(101)-oriented Al3 Co1 Rh2 surface (P4/mmm, tetragonal), 11.1 Å thick film by HSE06 (remark: doubtful) → work function 3.91 eV
Ga1 In5 P4 Sb2 (Cm, monoclinic), magnesium dopant on an indium site (Mg_In) (site 2 of 5), 1 in every 15 substituted by LDA → computed gap between filled and empty levels 0.000 eV
As3 Ga4 In1 P2 (I-4m2, tetragonal), zinc dopant on a gallium site (Zn_Ga) (next to 4 As), 1 in every 20 substituted by PBEsol → computed widest gap near the Fermi level 0.563 eV, computed gap between filled and empty levels 0.000 eV
SnSi3C (Imm2) by PET-MAD-S 1.6 (machine-learned potential) → energy of formation 0.36 eV per atom